Computed values

LaPdGe (I41md) was studied in r²SCAN, where its states at the Fermi level equals 0.55 per eV per atom.
Within r²SCAN, AlGa₂PtLa (Imm2, orthorhombic) is found to have a states at the Fermi level of 0.46 per eV per atom.